Simulation summary

Within r2SCAN, Ti on Si's site at the perfect screw dislocation in Si in Fd-3m (Burgers vector 1/2⟨110⟩, line along ⟨110⟩, core structure: glide set, reconstructed with a double period, one defect per 15.4 Å of line) is found to have a distance from Ti to its nearest atom (in the bulk, charge 0) of 2.50 Å, a Löwdin charge of Ti (in the bulk, charge 0) of 0.92 e and a relaxation volume (in the bulk, charge 0) of 9.2 Å³.